Computed values

tantalum tungsten selenide (TaWSe4) in P-6m2, biaxial ε∥ = +3%, (0001) plane by rev-vdW-DF2 -> density of states within about 0.2 eV of the Fermi energy 0.446 states/eV per atom, strain-induced change in total energy 23.59 meV per atom, average in-plane stress (tensile positive) 5.762 GPa
hafnium zirconium titanium nitride (HfZr2TiN4) in Pmm2 by PET-OMat-S (machine-learned potential) -> GH 134.3 GPa, polycrystalline Young's modulus (Hill) 337.4 GPa, Hill-averaged Poisson ratio 0.256, longitudinal sound speed in the polycrystalline material 6.968 km s⁻¹, aggregate shear-wave velocity VS 3.990 km s⁻¹, Debye temperature from elastic constants 585.8 K